Calculated properties

## monoclinic gallium sesquioxide, (Gaᵢ–Al_Ga) defect complex, charge +3, on the Ga site with 4 O at 1.84 to 1.87 Å, atom: Ga with 4 O at 1.75 to 1.92 Å and 1 Ga at 2.61 Å, part of the defect
PBEsol ΔSCF on r²SCAN geometries results
remark: such values missed their lab check, which had only other elements
Ga 2p binding energy minus its site-averaged value in the defect-free lattice: 1.70 eV

## amorphous Ga-Zn-O with Ga:Zn = 5:1, Ga atom (with a share of the trapped electrons; neighbours O at 1.84, 1.95 and 1.95 Å; nearest metal Ga at 2.41 Å; 2.42 Å from the defect) at interstitial H (charge -1; as a hydroxyl; nearest metals Ga at 2.3 Å, Ga at 2.4 Å, Ga at 2.4 Å, Ga at 2.9 Å and Ga at 3.0 Å)
r²SCAN ΔSCF results
remark: not checked against measurements; a learned potential made the glass; metals trap two of the electrons, and in HSE06 such forms are almost never as stable as charge +1; without the cell's charged background, about 0.2 eV higher per unit of positive charge
core-electron binding energy shift ΔCEBE of Ga 2p from the Ga mean in the defect-free film: -0.85 eV

## zinc-blende GaAs (F-43m), O on As's site next to a vacancy of Ga, charge -2, atom: Ga with 1 O at 2.00 Å and 3 As at 2.47 to 2.51 Å, 2.0 Å from the defect
PBEsol ΔSCF on r²SCAN geometries results
remark: such values missed their lab check, which had only other elements; one k-point can split like atoms by about 0.3 eV
ΔE_B(Ga 2p) relative to the perfect crystal: -0.01 eV

## low-density non-crystalline InGaZnO₄ (mass density 4.75 g/cm³), Ga atom (neighbours O at 1.83, 1.86, 1.89 and 1.91 Å; nearest metal In at 3.10 Å; 3.9 Å from the defect) at an O vacancy (charge +2; the missing O was bonded to 2 In and 1 Ga; nearest metals Ga at 2.0 Å, In at 2.4 Å, Zn at 2.8 Å, Ga at 2.8 Å and In at 2.8 Å)
r²SCAN ΔSCF results
remark: not checked against measurements; a learned potential made the glass; includes a lasting rearrangement of the glass; without the cell's charged background, about 0.2 eV higher per unit of positive charge
core-electron binding energy shift ΔCEBE of Ga 2p from the Ga mean in the defect-free film: 0.21 eV

## a-In–Ga–Zn–O with cation ratio In:Ga:Zn = 3:1:2, Ga atom (neighbours O at 1.83, 1.84, 1.88 and 1.96 Å; nearest metal Zn at 2.91 Å; 2.88 Å from the defect) at interstitial H (charge +1; as a hydroxyl; nearest metals In at 2.6 Å, In at 2.7 Å, Ga at 2.9 Å, In at 3.0 Å and Ga at 3.1 Å)
r²SCAN ΔSCF results
remark: not checked against measurements; a learned potential made the glass; without the cell's charged background, about 0.2 eV higher per unit of positive charge
core-electron binding energy shift ΔCEBE of Ga 2p from the Ga mean in the defect-free film: 0.11 eV

## wurtzite gallium mononitride, (Gaᵢ–As_N) defect complex, charge +1, atom: Ga with 2 N at 1.96 to 1.97 Å, 3 Ga at 2.15 to 2.67 Å and 1 As at 2.43 Å, part of the defect
PBEsol ΔSCF on r²SCAN geometries results
remark: such values missed their lab check, which had only other elements
ΔE_B(Ga 2p) relative to the perfect crystal: 0.39 eV

## a-In–Ga–Zn–O with cation ratio In:Ga:Zn = 1:2:1, Ga atom (neighbours O at 1.82, 1.85, 1.88 and 1.91 Å; nearest metal Ga at 2.74 Å), defect-free, quenched sample 1
r²SCAN ΔSCF results
remark: not checked against measurements; a learned potential made the glass
core-electron binding energy shift ΔCEBE of Ga 2p from the Ga mean in the defect-free film: 0.08 eV

## amorphous In-Ga-O with In:Ga = 1:2, Ga atom (neighbours O at 1.84, 1.86, 1.88 and 1.89 Å; nearest metal Ga at 3.10 Å), defect-free, quenched sample 1
HSE06 ΔSCF on r²SCAN geometries results
remark: not checked against measurements; a learned potential made the glass
core-electron binding energy shift ΔCEBE of Ga 2p from the Ga mean in the defect-free film: 0.03 eV

## amorphous In-Ga-Zn oxide (In:Ga:Zn = 1:3:2), Ga atom (neighbours O at 1.81, 1.84, 1.84 and 1.88 Å; nearest metal Zn at 3.08 Å), defect-free, quenched sample 7
LAK ΔSCF on r²SCAN geometries results
remark: not checked against measurements; a learned potential made the glass
core-electron binding energy shift ΔCEBE of Ga 2p from the Ga mean in the defect-free film: 0.05 eV

## amorphous In-Ga oxide (In:Ga = 3:1), Ga atom (neighbours O at 1.81, 1.84 and 1.85 Å; H at 1.58 Å; nearest metal In at 3.01 Å; 1.58 Å from the defect) at an O vacancy holding two H (charge +2; as one H on metal and a hydroxyl; the missing O was bonded to 1 In and 2 Ga; nearest metals Ga at 1.7 Å, Ga at 2.2 Å, In at 2.4 Å, In at 3.2 Å and Ga at 3.4 Å)
LAK ΔSCF on r²SCAN geometries results
remark: not checked against measurements; a learned potential made the glass; includes a lasting rearrangement of the glass; without the cell's charged background, about 0.2 eV higher per unit of positive charge
core-electron binding energy shift ΔCEBE of Ga 2p from the Ga mean in the defect-free film: 0.22 eV

## zinc-blende gallium monophosphide (F4̄3m), point defect V_P, charge +1, atom: Ga with 3 P at 2.38 to 2.44 Å, 2.1 Å from the defect
r²SCAN ΔSCF results
remark: such values missed their lab check, which had only other elements
ΔE_B(Ga 2p) relative to the perfect crystal: 0.05 eV
initial-state contribution to the Ga 2p core-level shift relative to the perfect crystal: 0.27 eV
ΔE_B(Ga 2p) due to final-state effects (vs. the pristine host): -0.22 eV

## Al₂O₃ on GaAs(001) (Ga-term.), Ga atom (bonded to 3 O at 1.93 to 2.09 Å and 2 As at 2.58 to 2.64 Å; 0.1 Å into the GaAs from the interface) in a stack
r²SCAN ΔSCF on HSE06 geometries results
remark: atoms' shifts narrowly missed their lab check; one small model of the interface
ΔBE(Ga 2p) vs. the GaAs interior mean: 0.49 eV

## CuAu-I ordered GaInAs₂ (P4̄m2), (V_Ga–V_As) defect complex, In and Ga in alternate (001) planes (the real alloy is mostly random), charge -2, atom: Ga with 3 As at 2.41 Å, 3.0 Å from the defect
r²SCAN ΔSCF results
remark: such values missed their lab check, which had only other elements; one k-point can split like atoms by about 0.3 eV
ΔE_B(Ga 2p) relative to the perfect crystal: 0.03 eV
initial-state contribution to the Ga 2p core-level shift relative to the perfect crystal: 0.19 eV
ΔE_B(Ga 2p) due to final-state effects (vs. the pristine host): -0.16 eV

## a-In–Ga–Zn–O with cation ratio In:Ga:Zn = 1:3:6, Ga atom (with a share of the trapped electrons; neighbours O at 1.90, 1.92 and 1.92 Å; nearest metal Zn at 2.45 Å; 1.6 Å from the defect) at an O vacancy (charge 0; the missing O was bonded to 1 Ga and 2 Zn; nearest metals Zn at 1.6 Å, Ga at 1.6 Å, Zn at 2.2 Å, Zn at 2.6 Å and Ga at 3.3 Å)
LAK ΔSCF on r²SCAN geometries results
remark: not checked against measurements; a learned potential made the glass
core-electron binding energy shift ΔCEBE of Ga 2p from the Ga mean in the defect-free film: -0.45 eV

## a-SiO₂/(010) β-Ga₂O₃ heterostructure, Ga atom (bonded to 5 O at 1.89 to 2.04 Å; 2.2 Å into the β-Ga2O3 from the interface) in a stack
HSE06 ΔSCF results
remark: atoms' shifts narrowly missed their lab check; one small model of the interface
Ga 2p core-electron binding energy (CEBE) minus its mean inside the β-Ga₂O₃: 0.50 eV

## amorphous SiO2 on amorphous InGaZnO4, Ga atom (bonded to 5 O at 1.86 to 2.12 Å; 5.2 Å into the amorphous InGaZnO4 from the interface) in a stack
PBEsol ΔSCF on HSE06 geometries results
remark: atoms' shifts narrowly missed their lab check; one small model of the interface
Ga 2p core-level shift with respect to the mean binding energy in the a-InGaZnO₄ interior: 0.02 eV
initial-state contribution to the Ga 2p core-level shift relative to the mean line inside the amorphous InGaZnO₄: 0.00 eV
final-state contribution to the Ga 2p core-level shift relative to the mean line inside the amorphous InGaZnO₄: 0.02 eV

## a-Al₂O₃/(2̄01) β-Ga₂O₃ heterostructure, Ga atom (bonded to 1 H at 1.74 Å and 3 O at 1.79 to 1.82 Å; bonded to the added H; 0.6 Å into the β-Ga2O3 from the interface) at an O vacancy with added H (charge +1; 1.0 Å into the β-Ga2O3 from the interface) in a stack
r²SCAN ΔSCF on HSE06 geometries results
remark: atoms' shifts narrowly missed their lab check; one small model of the interface; the glass has partly ordered
Ga 2p chemical shift relative to the same atom in the absence of the defect: 0.80 eV

## amorphous Ga-Zn-O with Ga:Zn = 1:1, Ga atom (with a share of the trapped electrons; neighbours O at 1.89, 2.01 and 2.05 Å; nearest metal Zn at 2.41 Å; 2.92 Å from the defect) at interstitial H (charge -1; as a hydroxyl; nearest metals Ga at 2.4 Å, Zn at 2.4 Å, Ga at 2.7 Å, Ga at 2.8 Å and Ga at 2.8 Å)
r²SCAN ΔSCF results
remark: not checked against measurements; a learned potential made the glass; metals trap two of the electrons, and in HSE06 such forms are almost never as stable as charge +1; includes a lasting rearrangement of the glass; without the cell's charged background, about 0.2 eV higher per unit of positive charge
core-electron binding energy shift ΔCEBE of Ga 2p from the Ga mean in the defect-free film: -0.71 eV